Calculated properties

compound; case; method; remark; result
amorphous ZrSiO4; one Kr atom, at one cell's lowest site, centred 2.41 Å from the nearest atom of the undisturbed glass, closest contact Kr to O 2.69 Å, at rest; r2SCAN+rVV10; a learned potential made the glass; "net Bader charge of the krypton atom 0.01 e; Δr_max of the host atoms 0.28 Å; glass strain energy 0.32 eV"
glassy InGaZnO4; one Kr atom, single-cell bottleneck, center-to-nearest-atom distance 1.64 Å in the pristine glass, closest approach 2.60 Å between Kr and Zn, evaluated at the transition state; r2SCAN+rVV10; "a learned potential made the glass; bonds of the glass change; the gas only turns or shifts at the saddle; one of the path's saddles is unconfirmed, so the barrier may be too low; a lower path may be missing"; "net Bader charge of the krypton atom 0.01 e; Δr_max of the host atoms 1.67 Å; glass strain energy 3.02 eV; residual E_strain (gas removed) 0.54 eV"
amorphous Ta2O5; one Kr atom, at one cell's lowest site, centred 3.22 Å from the nearest atom of the undisturbed glass, closest contact Kr to O 3.25 Å, at rest; r2SCAN+rVV10; a learned potential made the glass; "net Bader charge of the krypton atom 0.02 e; Δr_max of the host atoms 0.04 Å; glass strain energy 0.01 eV"
a-Si:H with C_H = 10 at.% (simulation cell: H12Si108); one Kr atom, most favorable site in one cell, center to nearest glass atom 2.16 Å before insertion, shortest contact after insertion 2.54 Å for Kr–H, no thermal motion; r2SCAN+rVV10; a learned potential made the glass; "net Bader charge of the krypton atom -0.03 e; Δr_max of the host atoms 0.38 Å; glass strain energy 0.16 eV"